First-principles data

formula; space group; theory; remark; formation energy [eV per atom]; expt.
TiRhCoCu; F-43m; MACE-MPA-0 (machine-learned potential); -; -0.32; -
CuInSnSe4; Imma; WC; -; -0.38; -
SnGeSTe; Pm, #6; vdW-DF-C09; doubtful: it includes the strain energy of another functional's geometry; -0.34; -
Cs2InCrCl6; Fm-3m, #225; r²SCAN+rVV10; "not the ground state; doubtful: it includes the strain energy of another functional's geometry"; -1.81; -
CBrN; Pmmn, #59; SevenNet-l3i5+D3(BJ) (machine-learned potential); -; 0.34; formation enthalpy 32.5 kcal/mol (298 K, alkaline hydrolysis calorimetry)
Cd5SnSTeSe4; Cm, #8; r2SCAN; doubtful: it includes the strain energy of another functional's geometry; -0.56; -
BaZnPb2; I4/mmm; MACE-MPA-0 (machine-learned potential); -; -0.26; -
WRhNiAg; P4mm, #99; HSE06; doubtful: it includes the strain energy of another functional's geometry; 0.42; -
zinc metastannate (ZnSnO3); Amm2, #38; SOGGA; -; -1.33; -
LaNiGe; P63/mmc, #194; RPA@r²SCAN; doubtful: it includes the strain energy of another functional's geometry; -0.69; -
NbAgGe2; P4/nmm, #129; LAK; -; -0.05; -
Zr5Al2C3; R-3m; PBEsol; -; -0.77; -